Calculations on the reaction O-H* + AsH3 → O-AsH2* + H2 on amorphous Si₂N₂O (1.7 NH₂/nm², 3.4 OH/nm², 3.4 NH/nm²) (1.18 nm² surface unit cell) with ωB97M-V//r²SCAN+rVV10 (remark: not checked against measurements; its edge-sharing tetrahedra may be unusually reactive; one patch of a glass that a learned potential made; the slab has a lower form) yield an energy of the adsorbed products relative to the separated reactants of 0.33 eV, a ΔE_rxn (separated reactants → separated products) of 0.38 eV, a ΔE_rxn (separated reactants → separated products, surface annealed) of 0.28 eV and an E_des of the gaseous product of 0.05 eV.
With r²SCAN+rVV10, we obtain for the reaction AlMe2(OiPr) → AlMe(OiPr)* + Me* (AlMe2(OiPr) = isopropoxodimethylaluminium) at a full inhibitor layer of (dimethylamino)trimethylsilane (bound by SiMe3(NMe2) → SiC5H14N* + ½ H2; 2.0 per nm²) on clean W(110) surface (1.48 nm² surface unit cell) (remark: not checked against measurements) an energy of the adsorbed products relative to the separated reactants of -1.48 eV.
With optB88-vdW//rev-vdW-DF2, we obtain for *Ta(CH₃)₃Cl₂ + *AlH₃ → *Ta(CH₃)₃Cl + *AlH₃Cl on Al-terminated Al₃Ta(110) (remark: this method puts whole depositions too far uphill; an adsorbed state has a lower form, perhaps behind a barrier) a ΔrE for separately adsorbed species of -1.57 eV.
With RPBE//rev-vdW-DF2, we obtain for the reaction Al(dmap)(CH3)* → Al(dmap)* + CH3* on Al-terminated θ-CuAl2(001) (dmap: 1-dimethylamino-2-propoxide) (remark: this method puts whole depositions too far uphill) a ΔrE for separately adsorbed species of 0.21 eV.
Calculations on the reaction [C4H9S]* + Hf(NMe2)4 → NMe2* + [C4H9S]Hf(NMe2)3 (Hf(NMe2)4 = tetrakis(dimethylamido)hafnium) at a full inhibitor layer of butanethiol (bound by BuSH + OH* → C4H9S* + H2O; 4.1 per nm²), less one molecule per cell, on model native oxide of Mo: a-MoO₃, 4.1 OH nm⁻² (1.46 nm² surface unit cell) with r²SCAN+rVV10 (remark: not checked against measurements; one patch of a glass that a learned potential made) yield a ΔE_rxn (separated reactants → separated products) of 0.79 eV.
With RPBE//rev-vdW-DF2, we obtain for the reaction dmpd* + O* → CH3C(CH)CHC(CH2)CH3* + OH* on Ru(0001) (dmpd: 2,4-dimethylpentadienyl) (remark: not checked against measurements) a ΔrE for separately adsorbed species of 0.24 eV.
Calculations on the reaction [C5H14NSi]* + TaCl5 → Cl* + [C5H14NSi]TaCl4* at a full inhibitor layer of (dimethylamino)trimethylsilane (bound by SiMe3(NMe2) → SiC5H14N* + ½ H2; 2.0 per nm²) on clean Mo(110) surface (1.54 nm² surface unit cell) with rev-vdW-DF2//r²SCAN+rVV10 (remark: not checked against measurements) yield an energy of the adsorbed products relative to the separated reactants of -2.64 eV.
With r²SCAN+rVV10, we obtain for the reaction O-TaCl4* + H2O → O-TaCl3(OH)* + HCl (co-reactant's ligand exchange; following O-H* + TaCl5 → O-TaCl4* + HCl; the grafted Ta is bonded to one O and one OH of the surface) on amorphous InGaZnO₄ with 6.9 OH/nm² (surface cell area 1.16 nm²) (remark: not checked against measurements; one patch of a glass that a learned potential made) a ΔE_rxn from the separated reactants to the separated products of 0.11 eV, an energy of the adsorbed products relative to the separated reactants, before desorption of -0.32 eV and a desorption energy of the gas-phase product of 0.44 eV.
Calculations on SiHF₂* -> SiHF* + F* on PtSi(011) with Si termination, in the b < a < c setting with RPBE//rev-vdW-DF2 (remark: not checked against measurements) yield a ΔrE for separately adsorbed species of -0.08 eV.
Calculations on the reaction O-H* + Ru(acac)2(CO)2 → O-Ru(acac)(CO)2* + Hacac (Ru(acac)2(CO)2 = bis(acetylacetonato)dicarbonylruthenium) at a full inhibitor layer of bis(dimethylamino)dimethylsilane (bound by SiMe2(NMe2)2 + H* → SiC4H12N* + C2H7N; 2.1 per nm²) on amorphous SiO₂ with 4.1 OH/nm² (1.45 nm² surface unit cell) with HSE06-D3(BJ)//r²SCAN+rVV10 (remark: not checked against measurements; one patch of a glass that a learned potential made; the slab has a lower form) yield an energy of the adsorbed products relative to the separated reactants of 0.55 eV and a ΔE_rxn (separated reactants → separated products) of 1.49 eV.
Calculations on the etch step (*Si)3Si• + FNO(g) → (*Si)3SiF + NO(g) (the dangling bond taking F from FNO) on mono-F-terminated Si(111), one F per top-layer Si (surface unit cell of 1.15 nm²) with HSE06-D3(BJ)//r²SCAN+rVV10 (remark: not checked against measurements) yield a ΔE_rxn (separated reactants → separated products) of -2.89 eV, a ΔE from separated reactants to adsorbed products, prior to desorption of -2.98 eV and a desorption energy of the volatile product of 0.10 eV.
With optB88-vdW//rev-vdW-DF2, we obtain for the decomposition of surface-bound SiH₂CH₃ to surface-bound CH₃ and SiH₂ on silicon-terminated NbSi₂(101̄2) (remark: not checked against measurements) a ΔrE for separately adsorbed species of -0.09 eV.